DFT results

Task: estimate the PBE+rVV10L result for an Al-for-Sn substitution (AlSn) in 2H-SnS$_2$ (under -1.6% of biaxial strain in the (0001) plane, 1 in 18) (remark: doubtful: it includes the strain energy of another functional's geometry).
Answer: ΔE$_{sub}$ -0.39 eV

Q: What does PBE+D3(BJ) give for a neutral Si-site vacancy (VSi) (site 2 of 2) in Si$_2$CGe [Pmc2$_1$] (32-atom cell)?
A: The density of electronic states g(E) within roughly 0.4 eV on either side of the Fermi level is 0.132 states/eV per atom.

Task: estimate the PBE result for In$_2$GaAl$_3$P$_6$ [P31m].
Answer: m$_h$* (harmonic average over directions) 0.300 m_e

Q: What does PBEsol give for Ni$_2$AgSn [Fm-3m]?
A: The atomic volume is 14.1 A^3/atom.